Computed values

1. baddeleyite-type hafnium oxide: HSE06@PBE calculated band gap 5.9 eV [experiment: band gap 5.7 eV (monoclinic)]
2. hexagonal Na3Sb in P63/mmc, (10-10) surface, 9.2 Å film: RPBE calculated band gap 0.0 eV [experiment: Na3Sb (hexagonal, P63/mmc): band gap 1.1 eV (n-type photocathode)]
3. aluminum phosphide, film with its surfaces parallel to the (110) planes, about 10 Å thick, with N for the outermost P: PBE calculated band gap 0.2 eV
4. ZnFeTe₂(11-20) surface in No. 164, 10.4 Å film: PBEsol (remark: doubtful) calculated band gap 0.0 eV
5. RuNiAl₂ in No. 123: PBE calculated band gap 0.0 eV
6. ordered WS₁.₅Se₀.₅ in No. 11, 2D sheet, 2 layers: HSEsol calculated band gap 1.9 eV
7. zinc-blende Si₀.₅Ge₀.₅ in No. 216: HSE06 calculated band gap 1.1 eV [experiment: Si0.5Ge0.5 (alloy, amorphous): optical gap 1.45 eV (film, hydrogenated a-Si,Ge:H, about 50 at.% Ge, glow discharge, Tauc plot)]
8. HfPtS₄ in No. 10, 2D sheet, 1 layer: HSE06@PBE (remark: doubtful: the cell's symmetry or starting geometry may have kept it from a lower structure) calculated band gap 1.5 eV